First-principles data

Mg5Sb (Cmmm), (100) surface, 6.6 Å film by PBEsol+D3(BJ) => density of states within about 0.2 eV of the Fermi level 0.444 states/eV per atom
NiSiSe(100) slab (Pca2₁), d_slab = 8.5 Å by DFT-PBEsol => surface energy 0.93 J/m²
VMoSi₄ (vanadium molybdenum silicide) (Cmme) by DFT-PBEsol (remark: doubtful) => shear modulus (Hill average) 157.0 GPa, Poisson's ratio (Hill average) 0.192, longitudinal speed of sound in a polycrystal 8.606 km/s, transverse speed of sound in a polycrystal 5.315 km/s, elastic Debye temperature 744.0 K
SnSi4C (Imm2) by PET-MAD-S 1.6 (machine-learned potential) (remark: without LO-TO splitting) => highest zone-center phonon frequency 593 cm⁻¹